First-principles data

Task: estimate the r2SCAN+rVV10 result for a short-circuited Ti(0001)/Hf0.5Zr0.5O2(001)/Ti(0001) capacitor with a polar Pca2_1 film (8 cation planes thick, ordered alloy, hcp Ti strained to fit the film, abrupt single-domain model, polarization counted from cubic fluorite, polarized from bottom to top, with one O moved from the film's outermost layer into the electrode at the bottom interface, one per 79 Å², neutral cell) (remark: not checked against measurements; the film became distorted at an interface).
Answer: relaxed d_min(vac–Zr) 2.00 Å, relaxed d_min(vac–O) 2.41 Å, relaxed d_min(vac–Hf) 2.21 Å and nearest Ti distance from the moved O, relaxed geometry 2.06 Å